DFT results

| crystal | space group | case | method | remark | result |
|---|---|---|---|---|---|
| Sn1 Sr3 Te4 | P4/mmm, No. 123 | - | r2SCAN+rVV10 | has imaginary modes; without LO-TO splitting | ω_max(Γ) 140 cm⁻¹ |
| Cu1 Er3 Ge1 S7 | P6₃, No. 173 | at 300 K | r2SCAN | - | frequency ω at which the normalized cumulative κ_L reaches 50% 36 cm⁻¹; frequency ω at which the normalized cumulative κ_L reaches 90% 74 cm⁻¹ |